According to DFT-r2SCAN, tetragonal Mn2CrNb3 in P4/mmm (remark: metallic, and in good metals electrons carry most of the heat) has a B/G ratio of 2.25, a speed of longitudinal sound waves of 6.34 km/s, a sound velocity vT (shear mode) of 3.35 km/s, a Debye velocity of 3.75 km/s, a T_Debye of 458 K and a minimum phonon thermal conductivity of 1.2 W/m·K.